HSE06 ΔSCF predicts that a Hf atom (bonded to 6 O at 2.00 to 2.14 Å; 2.3 Å from the defect's centre; 4.2 Å into the monoclinic HfO2 from the interface) at an O vacancy (charge +2; 2.5 Å into the monoclinic HfO2 from the interface) in a stack of monoclinic-phase (001) HfO2 on top of a-SiO2 (remark: atoms' shifts narrowly missed their lab check; one small model of the interface; the frozen core made Hf's shifts 21% too large in test molecules) has a Hf 4f core-level shift (CLS) referenced to the same atom in the defect-free cell of 0.32 eV.
PBEsol ΔSCF on HSE06+D3(BJ) geometries gives a Hf atom (bonded to 7 O at 1.78 to 2.57 Å; 1.8 Å from the defect's centre; 2.4 Å into the amorphous HfO2 from the interface) at an O dangling bond (backed by one Hf) (charge -1; 1.0 Å into the amorphous HfO2 from the interface) in a stack of amorphous HfO2 on monolayer WSe2 (remark: atoms' shifts narrowly missed their lab check; one small model of the interface; the frozen core made Hf's shifts 21% too large in test molecules) a Hf 4f core-electron binding energy shift (ΔCEBE), zeroed at the interior average of the amorphous HfO2 film without the defect of -1.37 eV, an initial-state term of the Hf 4f XPS chemical shift, measured from the mean peak position within the amorphous HfO2 layer of the model without the defect of -1.42 eV and a final-state contribution to the Hf 4f core-level shift relative to the mean line inside defect-free amorphous HfO2 of 0.05 eV.
PBEsol ΔSCF on r2SCAN geometries gives Hf on In's site next to Mg on In's site in bixbyite In2O3 (space group Ia-3) (charge 0, on the In site with 6 O at 2.13 to 2.23 Å and the In site with 6 O at 2.18 Å, atom: Hf with 6 O at 2.04 to 2.18 Å, part of the defect) (remark: such values missed their lab check, which had only other elements; the frozen core may make Hf's shifts 10 to 20% too large) a Hf 4f core-level binding energy shift relative to substitutional Hf on the In site in charge state +1 of -0.42 eV.
PBEsol ΔSCF on HSE06 geometries gives a Hf atom (bonded to 6 O at 2.08 to 2.19 Å; 2.2 Å from the defect's centre; 3.5 Å into the orthorhombic Hf0.5Zr0.5O2 from the interface) at an O vacancy (charge +1; spin moment 1 μB; 4.5 Å into the orthorhombic Hf0.5Zr0.5O2 from the interface) in a stack of amorphous SiO2 with an orthorhombic Hf0.5Zr0.5O2(100) overlayer (remark: atoms' shifts narrowly missed their lab check; one small model of the interface; the alloy is an ordered stand-in; the mean of any spin-split line; includes a move of the unpaired electrons, which photoemission may not show; the frozen core made Hf's shifts 21% too large in test molecules) a Hf 4f core-level shift (CLS) referenced to the same atom in the defect-free cell of -0.07 eV.
r2SCAN ΔSCF gives Sr on Hf's site next to a vacancy of O in monoclinic HfO2 (space group P21/c) (charge -2, on the O site with 3 Hf at 2.04 to 2.14 Å, atom: Hf with 6 O at 2.07 to 2.38 Å, 2.0 Å from the defect) (remark: such values missed their lab check, which had only other elements; the frozen core may make Hf's shifts 10 to 20% too large) a Hf 4f core-level shift relative to the perfect crystal of -1.10 eV, an initial-state term of ΔE_B(Hf 4f) (defective minus perfect crystal) of -0.62 eV and a final-state term of the Hf 4f CLS (referenced to the defect-free bulk) of -0.48 eV.
PBEsol ΔSCF on r2SCAN geometries gives Hf on La's site next to Hf on La's site in hexagonal La2O3 (space group P-3m1) (charge 0, on the O site with 4 La at 2.37 to 2.45 Å, atom: Hf with 5 O at 2.06 to 2.13 Å, part of the defect) (remark: such values missed their lab check, which had only other elements; the frozen core may make Hf's shifts 10 to 20% too large) a Hf 4f core-level binding energy shift relative to substitutional Hf on the La site in charge state +1 of -0.94 eV.
HSE06 ΔSCF gives a Hf atom (bonded to 6 O at 2.02 to 2.41 Å; 2.2 Å from the defect's centre; 3.6 Å into the amorphous HfO2 from the interface) at an O vacancy (charge 0; 5.1 Å into the amorphous HfO2 from the interface) in a stack of amorphous HfO2/amorphous Al2O3 heterostructure (remark: atoms' shifts narrowly missed their lab check; one small model of the interface; the frozen core made Hf's shifts 21% too large in test molecules) a Hf 4f core-electron binding energy shift (ΔCEBE), zeroed at the interior average of the amorphous HfO2 film without the defect of -0.49 eV.
r2SCAN ΔSCF on HSE06+D3(BJ) geometries predicts that a Hf atom (bonded to 6 O at 1.92 to 2.39 Å; 2.5 Å from the defect's centre; 6.1 Å into the amorphous HfO2 from the interface) at an O vacancy (charge +2; 4.2 Å into the amorphous HfO2 from the interface) in a stack of HfO2 (amorphous) on MoS2 (monolayer) (remark: atoms' shifts narrowly missed their lab check; one small model of the interface; the frozen core made Hf's shifts 21% too large in test molecules) has a Hf 4f core-level shift (CLS) referenced to the same atom in the defect-free cell of 0.72 eV.